Calculated properties

compound; space group; method; ΔHf [eV per atom]
tetragonal Sr4Tc5O15; P4/m; r2SCAN meta-GGA; -2.3
Ti2ON2; C2/c; r2SCAN meta-GGA; -2.1
orthorhombic Zr6MnRu3Ga2O2; Imm2; r2SCAN meta-GGA; -1.3
KSbO3-type Bi3Os3O11; -; DFT (PBEsol); -1.2
tetragonal RbAgSnBi2; I-4m2; r2SCAN meta-GGA; -0.1
tetragonal Cu4WO5; P42/mnm; r2SCAN meta-GGA; -1.1
orthorhombic Ga(CO3)F; Pnma; r²SCAN+rVV10; -2.0
monoclinic FeNb2O7; C2/c; r²SCAN+U+rVV10; -2.4
tetragonal CaV4CoInSi; P4/mbm; r2SCAN meta-GGA; 0.2
orthorhombic Ni3SnO5; Pca21; r²SCAN+U+rVV10; -1.4
monoclinic Cu2SnO5; C2/c; r2SCAN meta-GGA; -1.0
tetragonal Ti2Co2NiCuIn2; P-4m2; r2SCAN meta-GGA; -0.3
monoclinic BaGa5Si3; Pm; r2SCAN meta-GGA; -0.2
monoclinic GaSn3As5; Cm; r²SCAN+rVV10; -0.1
CoGaSb2; P212121; r²SCAN+rVV10; -0.1
Ag2MnSe3S; P21; r²SCAN+rVV10; -0.2